adsorbate-free Si(100) with buckled Si-Si dimers in a p(2×2) arrangement, N atom (in C9H24HfN3; bonded to 2 C and Hf, and to Si of the surface) of the adsorbed product of the step Hf(NEtMe)4 → Hf(NEtMe)3* + NEtMe*, coverage = 0.85/nm2 by r²SCAN ΔSCF on r²SCAN+rVV10 geometries (remark: not checked against measurements; the product may have lower forms) → N 1s core-level shift relative to N bonded to 2 C and one Hf in gas-phase Hf(NEtMe)4 1.64 eV, initial-state N 1s binding energy shift with respect to N bound to 2 C and Hf in gaseous TEMAH 3.29 eV, screening part of the N 1s CLS (ref. N bonded to 2 C and Hf in TEMAH gas) -1.65 eV
pair of neutral Ti and In atoms in vacuum, lowest state found, impact parameter b = 0, vs. Ecm by scalar-relativistic CCSD(T) (remark: not checked against measurements) → distance of closest approach r0 at E = 1000 eV 0.605 angstrom, distance of closest approach r0 at E = 3000 eV 0.418 angstrom
amorphous InGaZnO4, Zn atom (bonded to 3 O and 1 H; to 4 O without the defect; 1.79 Å from the defect) at interstitial H (charge -1; as H on metal; nearest metals Ga at 1.7 Å, Zn at 1.8 Å, Ga at 2.9 Å, Zn at 2.9 Å and Ga at 3.2 Å) by HSE06 on r²SCAN geometries (remark: such values missed their lab check; a learned potential made the glass; usually not the lowest form at this charge) → ⁶⁷Zn quadrupole coupling C_Q (eQV_zz/h) 24.6 MHz
tetragonal Zr2Si (dizirconium silicide) in I4/mcm, Zr-rich by 0.2 at.% by PBEsol + transition-state theory with r²SCAN vibrations (remark: the same calculation in r2SCAN missed its lab check on diffusion in compounds; a lower path may exist) → local Arrhenius slope −kB ∂ln D/∂(1/T) at 300 °C for net-transport, non-tracer D of Si within the basal plane 5.07 eV, log10 D of Si (D in cm²/s, net transport, not tracer) at 100 °C, perpendicular to the c axis -72.3, log10 D of Si (D in cm²/s, net transport, not tracer) at 300 °C, perpendicular to the c axis -48.2, log10 D of Si (D in cm²/s, net transport, not tracer) at 400 °C, perpendicular to the c axis -41.6
zinc-blende InAs in F-43m, interstitial Pt by DD-RSH-CAM (remark: a lower state may be missing; spin-orbit coupling matters here, and is left out; less sure for a partly filled d or f shell; this method missed its lab check) → charge-state transition level (1+/0) referenced to the VBM 0.26 eV, charge-state transition level (1+/0) under the CBM 0.27 eV
β-Si3N4(0001) slab terminated by 6.0 NH2 and 6.0 NH per square nanometer of surface, Cl atom (in Cl2Si; bonded to Si; accepting 2 H bonds from N; one of 2 alike) of the adsorbed product of the step N-H* + N-SiCl3* → (N)2SiCl2* + HCl (earlier: SiCl4 binds at N-H and loses Cl as HCl), coverage = 0.67/nm2 by r²SCAN ΔSCF on r²SCAN+rVV10 geometries (remark: its lab check passed, but had no case like this; the product may have lower forms) → Cl 2p3/2 BE (vs. E_vac of the adsorbate-free surface, one-point calibration to experiment) 203.57 eV
amorphous In-Ga-Zn oxide (In:Ga:Zn = 1:1:2), O atom (neighbours Zn at 1.97 Å (which has 4 O), Zn at 2.00 Å (4 O), Zn at 2.01 Å (4 O), Zn at 2.03 Å (4 O)), defect-free, quenched sample 3 by LAK ΔSCF on r²SCAN geometries (remark: not checked against measurements; a learned potential made the glass) → ΔEB(O 1s) with respect to the pristine-film O average -0.28 eV
rhombohedral Pb2ZrTiO6 (PZT 50/50) in R3m, point defect Mo_Ti by DFT-HSE06 (remark: less sure for a partly filled d or f shell; a charge may not be stable; the host's gap is unsure) → charge-state transition level (1+/0) referenced to the VBM 2.51 eV, charge-state transition level (1+/0) under the CBM 1.42 eV, charge-state transition level (0/1-) referenced to the VBM 2.67 eV, charge-state transition level (0/1-) under the CBM 1.26 eV